WC gives a sheet of MoS2 (two layers, parallel, S over S) a calculated direct band gap of 1.772 eV.